unsupported 6-cation-layer ZrO2 (110) slab cleaved from the tetragonal P42/nmc phase, indexed with a = 3.6 Å, b = 3.6 Å, c = 5.2 Å, 1 × (3 O → 2 N) per face per 26 Å² cell / r2SCAN+rVV10 (remark: not checked against measurements; only metastable; rough) / triplet–singlet energy difference (positive when the singlet is lower): 3.3 eV